First-principles data

We ran DFT (PBEsol) on L12 ZrPt<sub>3</sub> in #221 (remark: without LO-TO splitting) and found that its highest phonon wavenumber at q = 0 (without LO–TO splitting) is 178 cm-1.